Simulation summary

* Hf₂NbAl in Cmcm, no. 63, -1% uniaxial strain along [001]: r²SCAN+SOC density of electronic states g(E) within roughly 0.2 eV on either side of the Fermi level 0.767 states/eV per atom
* Sc₃CoGa₃Ge₂ in P6̄2m, no. 189: DFT (r2SCAN) density of electronic states g(E) within roughly 0.2 eV on either side of the Fermi level 0.277 states/eV per atom
* TiAsSe₄ in P2/m, no. 10, on the lattice of TiAsS4: HSE06+D3(BJ) density of electronic states g(E) within roughly 0.2 eV on either side of the Fermi level 0.282 states/eV per atom
* LaIn₂ in P6/mmm, no. 191: hybrid DFT (HSE06) density of electronic states g(E) within roughly 0.2 eV on either side of the Fermi level 0.403 states/eV per atom, mean carrier speed at the Fermi energy 6.859 10⁵ m/s
* ScRhNiSn in F4̄3m, no. 216: BEEF-vdW density of electronic states g(E) within roughly 0.2 eV on either side of the Fermi level 0.717 states/eV per atom, mean carrier speed at the Fermi energy 4.209 10⁵ m/s
* La₂AuZnSi₂ in P6̄m2, no. 187: HSE12s density of electronic states g(E) within roughly 0.2 eV on either side of the Fermi level 0.665 states/eV per atom
* Ir₃Pt₂Ag in Cm, no. 8: GAM density of electronic states g(E) within roughly 0.2 eV on either side of the Fermi level 1.205 states/eV per atom
* MoNi2Ag in P4/mmm: DFT (LDA) density of electronic states g(E) within roughly 0.2 eV on either side of the Fermi level 0.697 states/eV per atom, mean carrier speed at the Fermi energy 4.264 10⁵ m/s
* Ta₂Nb₂C₅ in Cm, no. 8, +2.4% biaxial strain in the (001) plane, other dimensions held: DFT (r2SCAN) density of electronic states g(E) within roughly 0.2 eV on either side of the Fermi level 0.359 states/eV per atom, energy difference ΔE with respect to the unstrained lattice 26.19 meV per atom, mean in-plane stress σ∥ (positive = tensile) 13.69 GPa
* TaHf2P3 in Immm, at 3 GPa: PBEsol+SOC density of electronic states g(E) within roughly 0.2 eV on either side of the Fermi level 0.508 states/eV per atom
* La₂Bi₂In₂O in I4/mmm, no. 139: HISS density of electronic states g(E) within roughly 0.2 eV on either side of the Fermi level 0.469 states/eV per atom
* SnTe in P6₃/mmc, no. 194, started as NiAs type: DFT (PBEsol) density of electronic states g(E) within roughly 0.2 eV on either side of the Fermi level 0.199 states/eV per atom, mean carrier speed at the Fermi energy 6.666 10⁵ m/s
* Hf3S4Te2 in P3m1: v2-sregTM density of electronic states g(E) within roughly 0.2 eV on either side of the Fermi level 0.226 states/eV per atom
* Y2NBi in P4/nmm, +6.75% shear strain between [100] and [001]: rMS-RPBEl density of electronic states g(E) within roughly 0.2 eV on either side of the Fermi level 0.078 states/eV per atom
* Fe₃NiSi₄ in R3, no. 146, at 7.5 GPa: LAK density of electronic states g(E) within roughly 0.2 eV on either side of the Fermi level 0.280 states/eV per atom, spin polarization around the Fermi energy -57.60 %, largest on-site spin moment 0.804 μ_B
* Sb2O2Se in Immm, at 2 GPa: DFT (PBEsol) density of electronic states g(E) within roughly 0.2 eV on either side of the Fermi level 0.092 states/eV per atom